Computed values

Formula, Case, Method, Remark, Result
"(Ca, Zr) co-substituted perovskite BaTiO₃ (4 Ca on Ba sites and 4 Zr on Ti sites per 8 formula units)", "one special quasirandom structure, stress-free", HSE06 on r²SCAN+rVV10 geometries, not checked against measurements; the perovskite cell's tilts and polarity may come from its cation order, "energy of formation from the perovskites, 0.5 BaTiO₃ + 0.5 CaZrO₃ 162.3 meV per formula unit"
gaseous TaBr2, name: tantalum dibromide, G0W0@ωB97X-D3(BJ)//ωB97X-D3(BJ), not checked against measurements; a ground state's spin is unsure, "binding energy of occupied level 7, counted from the highest, with levels of like energy grouped 23.6 eV; binding energy of occupied level 8, counted from the highest, with levels of like energy grouped 24.2 eV"
SiICH₃* dissociation to SiCH₃* + I* over Si-terminated HfSi(210) (lattice constants b < c < a), -, r²SCAN+rVV10//rev-vdW-DF2, the same calculation in rev-vdW-DF2 missed its lab check, activation energy from the adsorbed reactant 0.17 eV
β-Si₃N₄(0001) facet functionalized with F at 6.0/nm² and NH at 6.0/nm², "reaction Si* + F* + C2H6(g) → Si(C2H5)* + HF(g) at a top Si atom (originally bonded to 3 N and 1 F), cell area 1.50 nm²", HSE06-D3(BJ)//r²SCAN+rVV10, not checked against measurements, reaction energy for uptake of the ligand 1.56 eV
diffusion of the pair of substitutional P and a vacancy on Ru sites along the Σ7 (321)[-111] symmetric tilt grain boundary in CsCl-type RuAl, -, GGA-PBEsol, "not checked against measurements; the defect's lowest form includes an antisite, and might come apart", defect segregation energy with respect to bulk RuAl (negative = bound) -2.69 eV
reconstructed clean C54-TiSi₂(001) after adsorption of 0.6 I per nm², cell area 1.57 nm², r²SCAN+rVV10, from a provisional projection, "mean ICOHP per I-Ti bond, added I with 2 Ti neighbors -1.90 eV; ICOBI_avg (I–Ti) for added I with 2 I–Ti bonds 0.41"
"hydroxylated monoclinic HfO2(-111), with 2.3 terminal OH and 2.3 bridging OH per nm²", "O atom (bonded to S; accepting an H bond from O) of intact adsorbed SOCl2, coverage 0.76 per nm²", r²SCAN ΔSCF on r²SCAN+rVV10 geometries, "not checked against measurements; partly dissociated, with a bond stretched by over 18%; at best metastable, as a reacted form is lower", "ΔBE(O 1s) vs. O bonded to S in SOCl₂(g) -2.39 eV; initial-state contribution to the O 1s core-level shift relative to O bonded to S in gas-phase SOCl₂ -1.03 eV; O 1s BE shift due to final-state effects, referenced to O bound to S in SOCl₂ vapor -1.36 eV"
low quartz (SiO₂), "Al-F pair (Al_Si–Fᵢ), spin magnetic moments of 1 and 0 μB in charge states -1 and -2, respectively", HISS, it has rearranged away from the named sites; the pair isn't bound at some charges; such values missed their lab check, "vertical luminescence energy for conduction-band electron capture, initial defect charge -1 2.70 eV; vertical optical transition energy for electron ionization at q = -2 6.59 eV; vertical emission energy for radiative capture of a hole by the defect in charge state -2 2.39 eV; vertical hole photoionization energy of the defect in charge state -1 6.28 eV"